| Crystal | Symmetry | Method | Calculated absorption onset relative to the band gap [eV] | Direct absorption edge (α = 10 μm⁻¹) [eV] | α_dir(589 nm) [per μm] | Limiting efficiency of a 0.5-micrometre-thick solar cell based on the direct absorption spectrum [%] |
|---|---|---|---|---|---|---|
| Rb3Sr2NpTe6 | C2/m | r2SCAN+rVV10 shifted to the HSE06 gap | 0.28 | 1.08 | 21 | 14.7 |